Simulation summary

Crystal; System; Method; Remark; Energy required to form the defect in charge state 0 [eV]; Energy required to form the defect in charge state -2 [eV]
(O2)_i in amorphous In–Ga–Zn–O (In:Ga:Zn = 2:1:2); void-edge site that at charge 0 holds end-on triplet O2, distal O not bonded to a metal, proximal O 2.32 Å from Zn, EF at the conduction band bottom, measured against gas-phase O2; DD-PBE0; "a learned potential made the glass; not checked against measurements, and a related check on crystals missed; without dispersion; one site in one model"; 1.40; -0.57